r2SCAN predicts that Ta₂NbSiC₄ [P3m1] has an elastic constant C33 of 347.0 GPa, an elastic constant C44 of 66.34 GPa, a Voigt-Reuss-Hill Poisson ratio ν_VRH of 0.318, a longitudinal acoustic velocity (polycrystalline average) of 6.269 km s⁻¹, a S-wave velocity of the polycrystalline material of 3.238 km s⁻¹ and a Debye temperature from elastic wave velocities of 457.4 K.
PBEsol gives ZrSc₈N₆ [R3̄] an elastic constant C33 of 233.4 GPa, an elastic constant C44 of 45.49 GPa, a Voigt-Reuss-Hill Poisson ratio ν_VRH of 0.253, a longitudinal acoustic velocity (polycrystalline average) of 7.482 km s⁻¹, a S-wave velocity of the polycrystalline material of 4.303 km s⁻¹ and a Debye temperature from elastic wave velocities of 592.0 K.
r2SCAN gives SrBiPO6 [P312] an elastic constant C33 of 122.5 GPa, an elastic constant C44 of 43.19 GPa, a Voigt-Reuss-Hill Poisson ratio ν_VRH of 0.300, a longitudinal acoustic velocity (polycrystalline average) of 5.511 km s⁻¹, a S-wave velocity of the polycrystalline material of 2.943 km s⁻¹ and a Debye temperature from elastic wave velocities of 411.4 K.
r2SCAN gives GaIn₃P₄ [I4̄2m] an elastic constant C33 of 106.8 GPa, an elastic constant C44 of 51.73 GPa, a Voigt-Reuss-Hill Poisson ratio ν_VRH of 0.270, a Vickers hardness (empirical model) of 5.940 GPa, a longitudinal acoustic velocity (polycrystalline average) of 5.205 km s⁻¹ and a S-wave velocity of the polycrystalline material of 2.922 km s⁻¹.
HSE06 gives SrNiBr6 [R-3] an elastic constant C33 of 40.50 GPa, an elastic constant C44 of 10.90 GPa, a Voigt-Reuss-Hill Poisson ratio ν_VRH of 0.336, a longitudinal acoustic velocity (polycrystalline average) of 2.684 km s⁻¹, a S-wave velocity of the polycrystalline material of 1.334 km s⁻¹ and a Debye temperature from elastic wave velocities of 143.7 K.
r2SCAN predicts that MgZrCu [P4/nmm] has an elastic constant C33 of 106.3 GPa, an elastic constant C44 of 62.27 GPa, a Voigt-Reuss-Hill Poisson ratio ν_VRH of 0.236, a longitudinal acoustic velocity (polycrystalline average) of 5.044 km s⁻¹, a S-wave velocity of the polycrystalline material of 2.966 km s⁻¹ and a Debye temperature from elastic wave velocities of 369.1 K.
LDA predicts that K2NiF4-type dicalcium silicate [I4/mmm] has an elastic constant C33 of 351.4 GPa, an elastic constant C44 of 115.0 GPa, a Voigt-Reuss-Hill Poisson ratio ν_VRH of 0.232, a longitudinal acoustic velocity (polycrystalline average) of 9.285 km s⁻¹, a S-wave velocity of the polycrystalline material of 5.485 km s⁻¹ and a Debye temperature from elastic wave velocities of 832.6 K.
PBEsol predicts that Au₇Mo [P6̄m2] has an elastic constant C33 of 287.6 GPa, an elastic constant C44 of 41.33 GPa, a Voigt-Reuss-Hill Poisson ratio ν_VRH of 0.401, a longitudinal acoustic velocity (polycrystalline average) of 3.615 km s⁻¹, a S-wave velocity of the polycrystalline material of 1.470 km s⁻¹ and a Debye temperature from elastic wave velocities of 193.4 K.
PBEsol predicts that Lu₃C₂ [P3̄m1] (on the lattice of Sc3C2) has an elastic constant C33 of 144.7 GPa, an elastic constant C44 of 22.09 GPa, a Voigt-Reuss-Hill Poisson ratio ν_VRH of 0.332, a longitudinal acoustic velocity (polycrystalline average) of 3.780 km s⁻¹, a S-wave velocity of the polycrystalline material of 1.896 km s⁻¹ and a Debye temperature from elastic wave velocities of 250.9 K.
r2SCAN predicts that Cs2ScI5 [P4/mmm] has an elastic constant C33 of 31.96 GPa, an elastic constant C44 of 2.97 GPa, a Voigt-Reuss-Hill Poisson ratio ν_VRH of 0.299, a longitudinal acoustic velocity (polycrystalline average) of 1.960 km s⁻¹, a S-wave velocity of the polycrystalline material of 1.049 km s⁻¹ and a Debye temperature from elastic wave velocities of 94.17 K.
PBEsol predicts that Rh2CoRuAl4 [R-3m] has an elastic constant C33 of 386.1 GPa, an elastic constant C44 of 120.1 GPa, a Voigt-Reuss-Hill Poisson ratio ν_VRH of 0.253, a longitudinal acoustic velocity (polycrystalline average) of 6.960 km s⁻¹, a S-wave velocity of the polycrystalline material of 4.003 km s⁻¹ and a Debye temperature from elastic wave velocities of 567.5 K.
PBEsol gives Al₅CuRu₅Nb [I4̄m2] an elastic constant C33 of 331.2 GPa, an elastic constant C44 of 111.8 GPa, a Voigt-Reuss-Hill Poisson ratio ν_VRH of 0.283, a longitudinal acoustic velocity (polycrystalline average) of 6.584 km s⁻¹, a S-wave velocity of the polycrystalline material of 3.621 km s⁻¹ and a Debye temperature from elastic wave velocities of 504.2 K.
PBEsol gives NaLiSO₄ [I4̄] an elastic constant C33 of 47.11 GPa, an elastic constant C44 of 14.88 GPa, a Voigt-Reuss-Hill Poisson ratio ν_VRH of 0.344, a longitudinal acoustic velocity (polycrystalline average) of 5.077 km s⁻¹, a S-wave velocity of the polycrystalline material of 2.474 km s⁻¹ and a Debye temperature from elastic wave velocities of 346.9 K.
PBEsol gives Ti₃HfP₂ [I4mm] an elastic constant C33 of 337.6 GPa, an elastic constant C44 of 90.11 GPa, a Voigt-Reuss-Hill Poisson ratio ν_VRH of 0.270, a longitudinal acoustic velocity (polycrystalline average) of 6.366 km s⁻¹, a S-wave velocity of the polycrystalline material of 3.573 km s⁻¹ and a Debye temperature from elastic wave velocities of 479.9 K.
r2SCAN+D3(BJ) gives TaWS₄ [P6̄m2] an elastic constant C33 of 58.48 GPa, an elastic constant C44 of 12.50 GPa and a Voigt-Reuss-Hill Poisson ratio ν_VRH of 0.247.
WC gives Sn5Si3 [P-4m2] an elastic constant C33 of 76.16 GPa, an elastic constant C44 of 33.30 GPa, a Voigt-Reuss-Hill Poisson ratio ν_VRH of 0.298, a Vickers hardness (empirical model) of 3.794 GPa, a longitudinal acoustic velocity (polycrystalline average) of 4.245 km s⁻¹ and a S-wave velocity of the polycrystalline material of 2.278 km s⁻¹.
r2SCAN predicts that In₄Pd₂Sc₃ [P6̄] has an elastic constant C33 of 114.8 GPa, an elastic constant C44 of 66.24 GPa, a Voigt-Reuss-Hill Poisson ratio ν_VRH of 0.270, a longitudinal acoustic velocity (polycrystalline average) of 4.680 km s⁻¹, a S-wave velocity of the polycrystalline material of 2.629 km s⁻¹ and a Debye temperature from elastic wave velocities of 318.6 K.
PBEsol gives Hf6Sn2As [P-62m] an elastic constant C33 of 160.6 GPa, an elastic constant C44 of 80.43 GPa, a Voigt-Reuss-Hill Poisson ratio ν_VRH of 0.305, a longitudinal acoustic velocity (polycrystalline average) of 4.133 km s⁻¹, a S-wave velocity of the polycrystalline material of 2.188 km s⁻¹ and a Debye temperature from elastic wave velocities of 266.0 K.
r2SCAN gives In₃AgAs₂S₂ [P4̄m2] an elastic constant C33 of 71.51 GPa, an elastic constant C44 of 24.75 GPa, a Voigt-Reuss-Hill Poisson ratio ν_VRH of 0.341, a longitudinal acoustic velocity (polycrystalline average) of 4.052 km s⁻¹, a S-wave velocity of the polycrystalline material of 1.993 km s⁻¹ and a Debye temperature from elastic wave velocities of 223.4 K.
HSE06 gives AgCo₂Sb₄ [R3̄m] an elastic constant C33 of 116.2 GPa, an elastic constant C44 of 34.39 GPa, a Voigt-Reuss-Hill Poisson ratio ν_VRH of 0.363, a longitudinal acoustic velocity (polycrystalline average) of 3.973 km s⁻¹, a S-wave velocity of the polycrystalline material of 1.843 km s⁻¹ and a Debye temperature from elastic wave velocities of 228.2 K.
PBEsol predicts that LuNiSi [I41md] (on the lattice of CeNiSi) has an elastic constant C33 of 151.8 GPa, an elastic constant C44 of 44.05 GPa, a Voigt-Reuss-Hill Poisson ratio ν_VRH of 0.295, a longitudinal acoustic velocity (polycrystalline average) of 4.205 km s⁻¹, a S-wave velocity of the polycrystalline material of 2.269 km s⁻¹ and a Debye temperature from elastic wave velocities of 286.9 K.
r2SCAN predicts that Sn₄CuInNi₂ [P3̄m1] has an elastic constant C33 of 154.3 GPa, an elastic constant C44 of 44.08 GPa, a Voigt-Reuss-Hill Poisson ratio ν_VRH of 0.299, a longitudinal acoustic velocity (polycrystalline average) of 4.175 km s⁻¹, a S-wave velocity of the polycrystalline material of 2.237 km s⁻¹ and a Debye temperature from elastic wave velocities of 275.1 K.
rVV10 predicts that SrH₂S₂ [P3̄m1] has an elastic constant C33 of 20.94 GPa, an elastic constant C44 of 7.63 GPa and a Voigt-Reuss-Hill Poisson ratio ν_VRH of 0.316.
r2SCAN gives Ag3TlGa2Se6 [I-4] an elastic constant C33 of 62.37 GPa, an elastic constant C44 of 19.52 GPa, a Voigt-Reuss-Hill Poisson ratio ν_VRH of 0.369, a longitudinal acoustic velocity (polycrystalline average) of 3.497 km s⁻¹, a S-wave velocity of the polycrystalline material of 1.593 km s⁻¹ and a Debye temperature from elastic wave velocities of 179.8 K.